Simulation summary

- Ni grain-boundary diffusion in fcc Ag along the Σ5 (210)[001] symmetric tilt boundary: DFT-PBEsol (remark: the same calculation in r2SCAN missed its lab check; may depend on the cell's width) migration barrier of the Ni interstitial or interstitialcy (along [001]) 0.79 eV, migration barrier of the Ni interstitial or interstitialcy (along [1-20]) 0.90 eV